CoAg (space group P-3m1), iron atom occupying a cobalt lattice site (3-fold site), 25% Fe / HSEsol / average DOS within approximately ±0.4 eV of the Fermi level: 0.378 states/eV per atom / spin polarization P close to the Fermi level: -40.41 % / total magnetization of the cell: 9.459 μ_B / max. atomic spin moment m_s: 3.335 μ_B
L12 CrPt3 (space group Pm-3m), Zr substituting for Cr, 1 in 8 / r2SCAN / average DOS within approximately ±0.4 eV of the Fermi level: 1.030 states/eV per atom / spin polarization P close to the Fermi level: 45.89 % / total magnetization of the cell: 21.39 μ_B / max. atomic spin moment m_s: 3.276 μ_B
Cu2CrSe4 (space group I-42m), freestanding sheet, 2 layers / r2SCAN+rVV10 / valence band maximum below the vacuum level: 5.1 eV
Hf2ZrTaSe8 (space group Pm), freestanding sheet, 2 layers / rev-vdW-DF2 / work function φ: 5.3 eV
Ba3Be3AsP2H3 (space group R3) / PBEsol / VRH shear modulus G: 46.66 GPa / Hill Young's modulus E_H: 111.9 GPa / maximum phonon frequency at Γ (simulation cell): 1470 1/cm / mixing energy relative to BaBePH and BaBeAsH in the P3m1 structure: 0.014 meV/atom / VRH Poisson's ratio: 0.199 / polycrystalline longitudinal sound velocity: 5.162 km/s
CoGaGe, (110)-oriented slab, about 10 Å thick (on the ordered crystal's own axes), with Ni for the outermost Co / r2SCAN / average DOS within approximately ±0.2 eV of the Fermi level: 0.594 states/eV per atom
Ti2CoNi2Si4 (space group P3m1), (11-20) face, 3.8 Å film / BEEF-vdW / average DOS within approximately ±0.2 eV of the Fermi level: 0.769 states/eV per atom
WMoSe2Te2 (space group Cm), sheet, 1 layer / MS2 / E_vac − E_CBM: 3.8 eV
GaB4P4Sb (space group I-4) / r2SCAN / a-axis lattice constant: 7.651 Å / lattice constant c: 4.878 Å
La4YIn5 (space group P4/mmm), (110) face, 5.4 Å film / r2SCAN+D3(BJ)+SOC / work function φ: 2.9 eV
Cd2HgZnTe4 (space group Pm) / DSH / calculated largest energy gap near the Fermi level: 1.432 eV / calculated HOMO-LUMO energy gap ΔE_HL: 1.432 eV
Hf5ZrC4N2 (space group C2/m) / r2SCAN / D_calc: 11.96 g/cm3 / mean nearest-neighbour distance: 2.277 Å / a-axis lattice constant: 16.95 Å / b-axis lattice constant: 3.259 Å / lattice constant c: 5.648 Å / β angle of the conventional unit cell: 109.5 °
HfTi2SiO8 (space group Cmm2) / LDA (remark: doubtful: it includes the strain energy of another functional's geometry) / ΔH_f: -3.4 eV/atom
MgSc3S (space group Pm-3m) / HISS / VRH Poisson's ratio: 0.207
Mg3CrN4 (space group Pmn21), C substituting for N (site 2 of 3), 1 in 16 / PET-OMat-S (machine-learned potential) / ΔE_sub: 3.7 eV
Zn2CdHgAs8 (space group C222) / PBEsol / ΔH_f: 0.0 eV/atom